Computed values

Compound	Method	Remark	Electronic contribution to the dielectric constant	Static dielectric constant
Si$_{0.443}$C$_{0.139}$N$_{0.418}$:H glass (21 at.% H, ρ = 2.658 g/cm³)	r2SCAN+rVV10	a learned potential made the glass	4.59	8.68
hafnium silicon titanium oxide glass (Si/(Hf+Si+Ti) = 0.3, Ti/(Hf+Si+Ti) = 0.06)	r2SCAN+rVV10	a learned potential made the glass	3.67	12.9
Ge–As–Se–S glass (23 at.% Ge, 29 at.% As, 24 at.% Se and 24 at.% S)	r2SCAN+rVV10	a learned potential made the glass	7.68	12.3
HfYO$_{x}$ glass (Hf:Y = 73:27)	r2SCAN+rVV10	a learned potential made the glass	4.20	18.3
amorphous Al78Mg22 oxide	r2SCAN+rVV10	a learned potential made the glass	2.79	8.81
Pb–Ge–As–Se glass (11.4 at.% Pb, 4.3 at.% Ge, 25.7 at.% As and 58.6 at.% Se)	r2SCAN+rVV10	a learned potential made the glass	9.71	21.6
In–As–Te glass (20 at.% In, 8 at.% As and 72 at.% Te)	r2SCAN+rVV10	a learned potential made the glass	15.8	32.8
Al-Si-Ca-O-N glass (cation ratio Al:Si:Ca = 40:40:20, N/(N+O) = 0.28)	r2SCAN+rVV10	a learned potential made the glass	3.03	9.10